DFT results

- Ag₃P (space group #221): revTPSS mean atomic volume 26.8 Å^3/atom
- ErLuNi2Ga4 (space group Amm2): PBEsol mean atomic volume 16.3 Å^3/atom